Computed values

- trigonal SrPbMg₂O₂S₂ in P3m1, no. 156: HSE06+BSE binding energy of the lowest Q = 0 exciton 0.559 eV, energy of the lowest optically active exciton 3.443 eV, refractive index at λ = 589 nm from the Bethe–Salpeter equation 2.412
- orthorhombic LuY₂N₃ in Imm2, no. 44: HSE06+BSE (remark: doubtful) binding energy of the lowest Q = 0 exciton 0.344 eV, refractive index at λ = 589 nm from the Bethe–Salpeter equation 2.675